Within ωB97M-V/SMD//B3LYP-D4, the aqueous oxidation of the Ge-Si bond of Ge(OH)2-Si on an edge of a ten-atom cage cut from silicon and capped with H, as on a (100) face, with Si elsewhere (a cluster model of SiGe) by peracetic acid (3 further explicit waters, etchant at 1 mol/L, multistep oxidation) (remark: this method missed its lab check; ωB97M-V's barriers for Ge and SiGe are far above those from measured etch rates) is found to have a contribution of the gas-phase electronic energy to Δ‡G at T = 25 °C of 41.8 kJ mol⁻¹, a solvation part of ΔG_act (continuum model, T = 25 °C) of -5.8 kJ mol⁻¹, a ZPE part of the Gibbs barrier (25 °C) of 0.0 kJ mol⁻¹, a thermal correction to ΔH‡ at 25 °C (ZPE not included) of 0.4 kJ mol⁻¹ and an entropic contribution (−TΔS‡) to the Gibbs free energy of activation at 25 °C of 55.6 kJ mol⁻¹.
As at the Se position (As_Se) in rhombohedral Bi2Se3 (on the 6c site with 3 Bi neighbours at a mean 2.85 Å, with the pure elements as reservoirs) was studied in DFT-HSE06 (remark: an unsure finite-size correction; not checked against measurements), where its formation energy (charge +5, Fermi level at VBM) equals 0.17 eV.
Within optB88-vdW//rev-vdW-DF2, the reaction Pt(CH2CHCH2)2* → Pt(CH2CHCH2)(CH2CHCH)* + H* on Si-terminated PtSi(011) (axes b < a < c) precovered with 3.8 N(CH3)2 per nm² (1.58 nm² cell) (remark: the same calculation in rev-vdW-DF2 missed its lab check on clean surfaces' barriers) is found to have an activation barrier relative to the adsorbed reactant of 1.55 eV and a transition-state energy referenced to the vapor-phase reactant of -0.46 eV.
(100) cleavage through a layer of substitutional Ti on Mo sites in Mo in Im-3m, No. 229 (2.52 Ti per nm² or 1 per 4 primitive cells of the plane, neutral cell, cut between atomic planes 1.58 Å apart) was studied in PBEsol on rescaled r²SCAN geometries (remark: the same calculation in r2SCAN missed its lab check; may be of another magnetic state), where its E_seg per Ti atom (bulk → relaxed cleavage surface, negative values weaken cohesion) equals -0.13 eV and its relative change in relaxed cleavage energy compared with the pristine crystal equals -0.7 %.
the reaction HCHO* → CH2* + O* on Rh(111) precovered with 1.9 (EtCp) per nm² (1.57 nm² cell) was studied in rev-vdW-DF2 (remark: this method missed its lab check on clean surfaces' barriers; the clean surface's cell may differ in width), where its change in apparent activation energy relative to the clean surface, both measured from the gas phase equals 0.04 eV.
Within G₀W₀@r²SCAN + r²SCAN relaxation energies, an Ag interstitial defect (Ag_i) in ferroelectric LiNbO3 (remark: a lower state may be missing; less sure for a partly filled d or f shell; an unsure finite-size correction; a charge may not be stable; the host's gap is unsure; the guest may have taken a host atom's site; not converged with the cell's size; not checked against measurements) is found to have a charge-state transition level (+5/+4) referenced to the VBM of 0.94 eV.
Within DFT-HSE06, an O vacancy with added 2 F near the interface of SiO2 on the polar faces of 4H-SiC (0.7 Å into the amorphous SiO2 from interface 2, the C face, (000-1), of 4H-SiC against SiO2) (remark: one site in one model; its depth differs with its charge; not checked against measurements) is found to have a binding energy (positive if bound) relative to 2 separate atoms of interstitial F 7.3 Å into the 4H-SiC (Fermi level at the CBM of 4H-SiC) of 7.21 eV.
A Ga atom (bonded to 5 O; 3.58 Å from the defect) at an O vacancy holding one H (charge +1; as H on metal; the missing O was bonded to 3 Ga; nearest metals Ga at 1.9 Å, Ga at 2.0 Å, Ga at 2.4 Å, Ga at 2.8 Å and Ga at 3.6 Å) in amorphous form of Ga2O3 was studied in DFT-r2SCAN (remark: such values missed their lab check; a learned potential made the glass; the sign means little, as η is near 1), where its ⁷¹Ga quadrupole coupling C_Q (eQV_zz/h) equals -19.6 MHz and its η (EFG) equals 1.
A Zn atom (bonded to 4 O; 2.88 Å from the defect) at interstitial H (charge +1; as a hydroxyl; nearest metals In at 2.7 Å, In at 2.8 Å, Zn at 2.9 Å, Zn at 2.9 Å and Ga at 3.1 Å) in a-In–Ga–Zn–O with cation ratio In:Ga:Zn = 1:1:2 was studied in DFT-r2SCAN (remark: such values missed their lab check; a learned potential made the glass), where its ⁶⁷Zn quadrupolar coupling constant C_Q equals 29.5 MHz and its η (EFG) equals 0.47.
S bound to the Ti vacancy in TiSi2 in Cmcm, No. 63 (S next to 8 Si, including the vacancy's formation, S taken from H2S with release of H2, removed Ti referred to the pure element) was studied in RPBE on rescaled r²SCAN geometries (remark: not checked against measurements), where its E_sol (no ZPE) equals 4.68 eV and its impurity solution energy after r2SCAN zero-point correction equals 4.60 eV.
C at the Al position (C_Al) in AlN (charge +2, Cs symmetry, local vibrational mode: the 3rd highest of 3, mostly of atoms other than the defect's C) was studied in RPBE at r²SCAN's lattice (remark: may lie within the host's longitudinal optical band), where its ν_harm equals 922 cm^-1.
The reaction N-H* + SiH3Me → N-SiH2Me* + H2 (first ligand exchange) on β-Si3N4(0001) terminated with 6.0 NH2 and 6.0 NH groups per nm² (1.50 nm² cell) was studied in HSE06-D3(BJ)//r²SCAN+rVV10, where its calculated E_gap (thin slab, incl. surface states, before reaction) equals 4.14 eV, its position of the slab's highest filled level on the vacuum scale prior to the reaction step equals -4.87 eV, its vacuum-aligned lowest empty level of the slab before the surface reaction equals -0.73 eV, its calculated E_gap (thin slab, incl. surface states, TS) equals 4.36 eV, its calculated thin-slab Eg including surface states after reaction and desorption of any gaseous byproduct equals 4.27 eV and its highest occupied orbital energy E_HOMO of the reacted slab (vacuum level at zero, any gaseous product desorbed) equals -5.06 eV.
Within PBEsol ΔSCF on HSE06 geometries, a Si atom (bonded to 3 N at 1.71 to 1.80 Å and 1 Si at 2.26 Å; 2.3 Å from the defect's centre; 3.6 Å into the amorphous Si3N4 from the interface) at an N vacancy (charge -1; 3.2 Å into the amorphous Si3N4 from the interface) in a stack of Si3N4 layer on the (001) surface of silicon (remark: atoms' shifts narrowly missed their lab check; one small model of the interface; the frozen core made Si's shifts 12% too large in test molecules; includes this model's interface dipole) is found to have a Si 2p binding energy minus its mean over interior atoms of the silicon without the defect of 1.11 eV, an initial-state Si 2p CLS vs. the mean line of the defect-free Si interior of 0.11 eV and a final-state shift ΔEFS(Si 2p) from the mean line inside defect-free Si of 1.00 eV.
Within rev-vdW-DF2, atomic O on the Ni/Si-terminated NiSi(010) surface (axes b < a < c, 1.7 O atoms/nm², most stable site) is found to have an O height above the topmost atoms of the clean surface of 1.04 Å, an O–Si nearest-neighbour distance of 1.72 Å and a net Bader charge of O of -1.53 e.
Within rev-vdW-DF2//r²SCAN+rVV10, the reaction O-H* + O-Mn(iPr-amd)* → (O)2Mn* + HiPr-amd (later ligand exchange; following O-H* + Mn(iPr-amd)2 → O-Mn(iPr-amd)* + HiPr-amd; the grafted Mn is bonded to one O and one OH of the surface; iPr-amd = N,N'-diisopropylacetamidinato) on amorphous SiO2 with 4.1 OH/nm² (1.45 nm² cell) (remark: not checked against measurements; one patch of a glass that a learned potential made) is found to have a ΔE_rxn (separated products, best site found) of 0.91 eV.
the aqueous equilibrium [MoO(OH)3(H2O)] + NO3⁻ + H⁺ ⇌ [MoO(NO3)(OH)2(H2O)2] (ligand, in any protonation state: nitrate) was studied in r²SCAN-D4/SMD//B3LYP-D4 with 12 explicit outer waters (remark: not checked against measurements, and ωB97M-V/SMD's mean absolute error on binding constants is 2.5 log units), where its log K value for the reaction at 25 °C equals -1.0.
A Zn atom (neighbours O at 1.83, 1.84 and 1.93 Å; nearest metal Zn at 3.13 Å; 2.41 Å from the defect) at an O vacancy (charge +2; the missing O was bonded to 1 In and 3 Zn; nearest metals Zn at 1.9 Å, Zn at 2.3 Å, Zn at 2.4 Å, In at 2.5 Å and In at 3.3 Å) in amorphous In-Zn-O with In:Zn = 2:1 was studied in HSE06 on r²SCAN geometries (remark: such values missed their lab check; a learned potential made the glass), where its ⁶⁷Zn quadrupolar coupling constant C_Q equals 60.6 MHz and its η (EFG) equals 0.43.
Within DFT-r2SCAN, interstitial H next to interstitial H in alpha-quartz GeO2 in P3121 (charge 0, C2 symmetry, local vibrational mode: the 2nd highest of 5, a rattling of H2 mixed with its rotation, which is far from harmonic, in a phonon gap) is found to have a fractional contribution to the mode's kinetic energy from the defect's other hydrogen atom of 0.76, a mode kinetic energy fraction on one of the two defect H atoms of 0.12 and an angle of the mode eigenvector to the crystallographic c axis at the second of the defect's two hydrogen atoms of 85 °.
Within LAK ΔSCF on r²SCAN geometries, the amorphous form of In2O3 (defect-free, quenched sample 6) (remark: such values missed their lab check; a learned potential made the glass) is found to have an avg. O 1s − In 3d BE separation shift (sample minus In2O3 crystal) of -0.11 eV.
An In atom (with a share of the trapped electrons; neighbours O at 2.13, 2.15 and 2.16 Å; nearest metal Ga at 2.64 Å; 1.73 Å from the defect) at an O vacancy with one H 2.3 Å away (charge -1; as H on metal; the missing O was bonded to 1 In and 2 Ga; the metals nearest to the vacant site are Ga at 1.7 Å, In at 1.7 Å, Ga at 2.2 Å, Zn at 3.2 Å and In at 3.2 Å) in a-In–Ga–Zn–O with cation ratio In:Ga:Zn = 2:1:1 was studied in DFT-r2SCAN (remark: such values missed their lab check, which had only other elements; a learned potential made the glass; it may ionize in a larger cell; metals trap two of the electrons, and in HSE06 such forms are almost never as stable as charge +1), where its QCC C_Q for In-115 equals 287 MHz and its η (EFG) equals 0.77.
Within rev-vdW-DF2//r²SCAN+rVV10, the reaction PH2C(CH3)3(g) → PHC(CH3)3* + H* (dissociative adsorption; PHC(CH3)3 goes to the Ga atom and H to the As atom) at the two atoms of one dimer (bare Ga and bare As) on c(4×4)α reconstruction of clean GaAs(001) (the dimer is the middle one of its block, 1.28 nm² cell) (remark: r2SCAN+rVV10 missed its lab check on barriers) is found to have a transition-state energy relative to the adsorbed state of 1.43 eV, a ΔE‡ measured from the infinitely separated reactants of 0.33 eV and a ΔE‡_rev of 0.82 eV.
A Zn atom (bonded to 5 O; 2.70 Å from the defect) at an O vacancy holding one H (charge +1; as H on metal; the missing O was bonded to 2 In, 1 Ga and 1 Zn; nearest metals Ga at 1.7 Å, In at 2.2 Å, In at 2.3 Å, Zn at 2.7 Å and Ga at 3.2 Å) in a-In–Ga–Zn–O with cation ratio In:Ga:Zn = 3:1:1 was studied in HSE06 on r²SCAN geometries (remark: such values missed their lab check; a learned potential made the glass; includes a lasting rearrangement of the glass), where its ⁶⁷Zn quadrupolar coupling constant C_Q equals -26.7 MHz.
Cl at the Σ9 (114)[1-10] symmetric tilt grain boundary in fcc Ir (0.8 solute atoms per nm²) was studied in DFT-PBEsol (remark: the same calculation in r2SCAN missed its lab check; a lower structure may exist), where its E_seg at the most stable site (reference: most stable site in bulk Ir, negative = bound) equals -2.08 eV.
interstitial H near the interfaces of HfO2 over SiO2 on Si(110) (1.8 Å into the amorphous SiO2 from interface 1, the upper (110) face of Si against SiO2, bonded to 1 O at charge +1, bonded to 1 Hf + 1 Si at charge -1) was studied in DFT-r2SCAN (remark: one site in one model; its depth differs with its charge; the same calculation in HSE06 missed its lab check), where its defect level (+1/-1) above EV of silicon equals 0.35 eV.